Computed values

crystal & space group & case & method & result \\
\hline
Ag-Cu-Sn compound Ag$_2$CuSn & P3m1, #156 & at p = 4 GPa & MACE-MPA-0 (machine-learned potential) & mean atomic volume 18 Å³ per atom \\
Fe-Pt-Co compound Fe$_2$Pt$_3$Co$_3$ & P-4m2, #115 & - & PBE & enthalpy of formation -0.1 eV/atom \\